Calculations on ruthenium monoaluminide (RuAl) [Pm3̄m] ((110)[001] shear superimposed on a constant hydrostatic tensile stress of 2 GPa, other stress components relaxed, stress and strain relative to the hydrostatic state) with r²SCAN (remark: not checked against measurements; run without spin, though a magnetic state lies lower at the highest stress; in r2SCAN an instability sets in before the peak) yield an ideal shear strength (first peak of the true stress) of 18.2 GPa and an engineering shear strain at the peak stress of 22.7 %.
With HSE06 on r2SCAN geometries, we obtain for carborundum (SiC) [P6₃mc] (polytype 4H, shear plane (112̄2), shear direction [1̄1̄23], other σij = 0) (remark: the same calculation in r2SCAN missed its lab check) an ideal shear strength (estimated at r2SCAN's peak strain) of 35.1 GPa.